Calculated properties

Pb1 S1 Se1 Sn1 (No. 160), at 0.5 GPa; DFT (PBEsol) (remark: without LO-TO splitting); highest phonon wavenumber at q = 0 (without LO–TO splitting): 227 cm-1
Co1 Cu2 Ni3 Sn2 (No. 69), at 3 GPa; SevenNet-0 (machine-learned potential); average volume per atom: 13.1 Å3/atom